Calculated properties

formula & space group & theory & C11 [GPa] & C12 [GPa] & C13 [GPa] & C33 [GPa] & C44 [GPa] & C14 [GPa] \\
\hline
magnesium gallate & R3m & r2SCAN & 337 & 132 & 104 & 333 & 76.7 & 30.8 \\